Compound; Symmetry; Case; Theory; Remark; Result
ScZr₂Al₆ intermetallic; P6/mmm; -; PET-OMat-S (machine-learned potential); -; volume per atom 18.2 A^3/atom
CaGe3S4; Pm; -; r²SCANh; -; theoretical smallest direct gap 1.115 eV
S2 Se1 Te1 W2; Cm; under uniaxial strain of +1% in the [001] direction, other dimensions fixed; HSE12s; -; theoretical bandgap 0.68 eV
Ge1 Sr4 Te5; I4/mmm; -; PBEsol; -; "elastic modulus C13 9.75 GPa; elastic modulus C33 92.39 GPa; elastic modulus C44 13.65 GPa; Voigt-Reuss-Hill Poisson ratio ν_VRH 0.251; aggregate compressional wave velocity V_P 3.629 km s⁻¹; transverse acoustic velocity v_T in polycrystalline form 2.092 km s⁻¹"
CaO3; Aea2; +1.5% biaxial strain in the (001) plane, other dimensions held; r2SCAN; -; "mean nearest-neighbour (NN) spacing 1.685 Å; shortest Ca–neighbor distance in the first coordination shell 2.394 Å; largest Ca–ligand distance in the first coordination shell 3.092 Å"
Ba2PtH4; I4/mmm; -; WC; -; theoretical bandgap 1.67 eV
ordered VI₁.₂₅Br₀.₇₅; Cm; -; LDA; not the ground state; net magnetization 1.00 μB/atom
Cl1 F3 Pd1 Rb2; Amm2; cell parameters taken from K₂PdF₃Cl; r²SCAN+D3(BJ)-ATM; without LO-TO splitting; ω_max(Γ) 531 1/cm
WRuRhPt; Pmmm; -; PET-OMat-S (machine-learned potential); without LO-TO splitting; ω_max(Γ) 203 1/cm
Cl4 I2 Rb2 Te1; I4/mmm; under 4.5 GPa pressure; PBEsol; -; volume per atom 28.4 A^3/atom
InScN2; I-42d; -; evGW0@r²SCAN; -; theoretical bandgap 2.77 eV
MgPb2SnTe3S; Pm; -; r2SCAN; -; "mass per unit volume 6.431 g/cm3; mean nearest-neighbour (NN) spacing 2.854 Å; length of lattice vector a 7.575 Å; unit-cell edge length b 4.400 Å; lattice parameter c 7.822 Å; conventional unit-cell parameter β 105.6 °"
MgZn2O3; P3m1; at 20 GPa; r2SCAN; -; "direction-averaged lattice contribution to the thermal conductivity at 300 K 21.47 W/(m K); κ_L (⊥ c, 300 K) 23.79 W/(m K); κ_ph ∥ c at 300 K 16.83 W/(m K); lattice thermal conductivity (κ_xx + κ_yy + κ_zz)/3 at 300 K with one isotope per element 22.46 W/(m K)"
AuMnSb; P4/nmm; -; r2SCAN; "not the ground state; doubtful; without LO-TO splitting"; ω_max(Γ) 168 1/cm
Ti₃Cu₄Ge₂ (titanium copper germanide); P6̄2m; -; r²SCAN+SOC; -; volume per atom 14.0 A^3/atom
NiAuIn₂ intermetallic; P3̄m1; -; PBEsol; -; "elastic modulus C13 74.81 GPa; elastic modulus C33 201.2 GPa; elastic modulus C44 41.14 GPa; Voigt-Reuss-Hill Poisson ratio ν_VRH 0.373; aggregate compressional wave velocity V_P 3.651 km s⁻¹; transverse acoustic velocity v_T in polycrystalline form 1.643 km s⁻¹"
Cs4 F3 I1; Pm3̄m; -; HSE06; -; theoretical bandgap 5.36 eV
TiMoZn4; F-43m; -; PBEsol; -; "lowest optical-branch frequency at the BZ center (negative for an imaginary mode) 84.71 1/cm; dimensionless electron–phonon coupling λ_el-ph 0.227; electron mean free path at 300 K 6.154 nm"
Lu₂HfN₃ (lutetium hafnium nitride); P3̄m1; -; PBEsol; -; volume per atom 12.3 A^3/atom
BeCdO2; I-42d; at 12 GPa; mBEEF; -; volume per atom 9.8 A^3/atom
BaHfBi₂ intermetallic; R3̄m; +2% equibiaxial strain in (0001); PET-OMat-S (machine-learned potential); -; volume per atom 35.3 A^3/atom
VFeO₃ (vanadium iron oxide); R3; -; MS1; -; "density of states within about 0.2 eV of the Fermi energy 0.366 states/eV per atom; spin polarization P close to the Fermi level 95.03 %; maximum site-projected spin moment 3.805 μB"
TaTiAu₈ intermetallic; Cmmm; -; HSE06; -; formation energy -0.10 eV atom⁻¹
RhNi₂Zn₃ intermetallic; P4/mmm; -; PBEsol+DMFT; -; "largest local d moment surviving at long times in the paramagnet 0.045 μB; maximum instantaneous local moment of a d shell 1.046 μB; quasiparticle mass renormalization 1.254"